First-principles data

| Crystal | Symmetry | System | Functional | Remark | Result |
|---|---|---|---|---|---|
| SnSi3C2Ge2 | Pm, monoclinic | [001]–[010] shear strain: +1.2% | r2SCAN | doubtful: a label or description may not fit the structure that was computed | largest Ge–ligand distance in the first coordination shell 3.136 Å |
| ZrTi9Ge6 | Amm2 | at 6 GPa | r2SCAN | - | largest Ge–ligand distance in the first coordination shell 3.049 Å; relative volume change -3.912 % |
| Sn3Si3C2Ge4 | Pmm2, orthorhombic | (100) in-plane biaxial strain of +1% | r2SCAN | - | largest Ge–ligand distance in the first coordination shell 2.590 Å; out-of-plane strain normal to (100) -0.712 % |
| PdPt3GeSi3 | Pm, monoclinic | (100) in-plane biaxial strain of -1.5% | PBE | - | largest Ge–ligand distance in the first coordination shell 2.930 Å; out-of-plane strain normal to (100) 1.597 % |
| GeSi2O6 | C222, orthorhombic | - | PBEsol | - | largest Ge–ligand distance in the first coordination shell 1.730 Å |
| Co8Si3Ge | Pm | +0.5% biaxial strain in the (001) plane | PBE | - | largest Ge–ligand distance in the first coordination shell 2.622 Å; out-of-plane strain normal to (001) -0.420 % |
| TiHfGeSi3 | C2, monoclinic | (001) in-plane biaxial strain of +2.4% | PBE | - | largest Ge–ligand distance in the first coordination shell 3.355 Å; out-of-plane strain normal to (001) -0.840 % |
| GeSi5N8 | Pm | -2.25% uniaxial strain along [001] | PBE | - | largest Ge–ligand distance in the first coordination shell 1.845 Å; average lateral strain 0.632 % |
| Pd2Ca2Ge | Fdd2, orthorhombic | - | PBEsol | - | largest Ge–ligand distance in the first coordination shell 2.511 Å |
| Y2GeO5 | C2/c | +0.8% biaxial strain in the (001) plane | PBE | - | largest Ge–ligand distance in the first coordination shell 1.801 Å; out-of-plane strain normal to (001) -0.843 % |
| GeSiN2O | P21, monoclinic | (100) in-plane biaxial strain of -0.75% | PBE | - | largest Ge–ligand distance in the first coordination shell 1.849 Å; out-of-plane strain normal to (100) 0.448 % |
| Ni3CoGe2Si2 | Pm, monoclinic | (001) in-plane biaxial strain of -1.2% | PBEsol | - | largest Ge–ligand distance in the first coordination shell 2.722 Å; out-of-plane strain normal to (001) 1.237 % |
| GeS | R3m, rhombohedral | +2% [0001] uniaxial strain, lateral dimensions fixed | PBEsol | doubtful | largest Ge–ligand distance in the first coordination shell 2.877 Å |
| TiGeSi | Fdd2, orthorhombic | (001) in-plane biaxial strain of +0.8% | PBEsol | - | largest Ge–ligand distance in the first coordination shell 2.830 Å; out-of-plane strain normal to (001) -0.165 % |
| NiPdGe2 | Pmn21, orthorhombic | +0.5% strain applied along the [100] axis | PBEsol | - | largest Ge–ligand distance in the first coordination shell 2.884 Å; average lateral strain -0.224 % |
| ZnGeCSe | I212121, orthorhombic | pressurized to 20 GPa | PBEsol | - | largest Ge–ligand distance in the first coordination shell 1.875 Å; relative volume change -13.37 % |
| CuGe3Te4 | Cmmm, orthorhombic | +1.6% strain applied along the [001] axis | PBE | - | largest Ge–ligand distance in the first coordination shell 3.018 Å; average lateral strain -0.445 % |
| MnGeS2 | C2/m, monoclinic | (001) in-plane biaxial strain of -1.5% | PBE | - | largest Ge–ligand distance in the first coordination shell 2.704 Å; out-of-plane strain normal to (001) 1.281 % |